DFT results

formula & system & theory & result \\
\hline
isolated neutral Pd–Cs atom pair & lowest electronic state identified & scalar-relativistic r2SCAN & highest occupied orbital energy (1.4 Å apart) -2.95 eV; highest occupied orbital energy (1.5 Å apart) -2.95 eV; highest occupied orbital energy (1.6 Å apart) -2.94 eV; highest occupied orbital energy (1.8 Å apart) -2.92 eV; highest occupied orbital energy (2 Å apart) -2.93 eV; highest occupied orbital energy (2.2 Å apart) -2.96 eV \\
isolated neutral Al–Ru atom pair & lowest electronic state identified & scalar-relativistic r2SCAN & highest occupied orbital energy (0.5 Å apart) -4.39 eV; highest occupied orbital energy (0.6 Å apart) -4.49 eV; highest occupied orbital energy (0.7 Å apart) -4.40 eV; highest occupied orbital energy (0.8 Å apart) -3.91 eV; highest occupied orbital energy (0.9 Å apart) -3.64 eV; highest occupied orbital energy (1 Å apart) -3.66 eV \\
isolated neutral Na–Os atom pair & lowest electronic state identified & scalar-relativistic r2SCAN & highest occupied orbital energy (2 Å apart) -3.97 eV; highest occupied orbital energy (2.2 Å apart) -3.64 eV; highest occupied orbital energy (2.4 Å apart) -3.37 eV \\
an isolated pair of neutral Mg and Cr atoms & lowest electronic state found & scalar-relativistic r2SCAN & highest occupied orbital energy (0.15 Å apart) -5.14 eV; highest occupied orbital energy (0.2 Å apart) -4.95 eV; highest occupied orbital energy (0.25 Å apart) -5.09 eV; highest occupied orbital energy (0.3 Å apart) -5.34 eV; highest occupied orbital energy (0.35 Å apart) -4.34 eV; highest occupied orbital energy (0.4 Å apart) -4.76 eV \\
isolated neutral Li–Ag atom pair & lowest electronic state identified & scalar-relativistic r2SCAN & highest occupied orbital energy (1.4 Å apart) -4.57 eV; highest occupied orbital energy (1.5 Å apart) -4.57 eV; highest occupied orbital energy (1.6 Å apart) -4.55 eV; highest occupied orbital energy (1.8 Å apart) -4.46 eV; highest occupied orbital energy (2 Å apart) -4.35 eV \\
isolated neutral Si–Sc atom pair & lowest electronic state identified & scalar-relativistic r2SCAN & highest occupied orbital energy (1.6 Å apart) -3.54 eV; highest occupied orbital energy (1.8 Å apart) -3.95 eV; highest occupied orbital energy (2 Å apart) -3.87 eV; highest occupied orbital energy (2.2 Å apart) -4.19 eV \\
isolated neutral He–Ta atom pair & lowest electronic state identified & scalar-relativistic r2SCAN & highest occupied orbital energy (1.4 Å apart) -4.23 eV; highest occupied orbital energy (1.5 Å apart) -4.21 eV; highest occupied orbital energy (1.6 Å apart) -3.08 eV; highest occupied orbital energy (1.8 Å apart) -3.11 eV; highest occupied orbital energy (2 Å apart) -4.30 eV; highest occupied orbital energy (2.2 Å apart) -4.38 eV \\
isolated neutral H–In atom pair & lowest electronic state identified & scalar-relativistic r2SCAN & highest occupied orbital energy (0.6 Å apart) -4.05 eV; highest occupied orbital energy (0.7 Å apart) -3.94 eV; highest occupied orbital energy (0.8 Å apart) -3.82 eV; highest occupied orbital energy (0.9 Å apart) -3.91 eV; highest occupied orbital energy (1 Å apart) -4.04 eV; highest occupied orbital energy (1.1 Å apart) -4.19 eV \\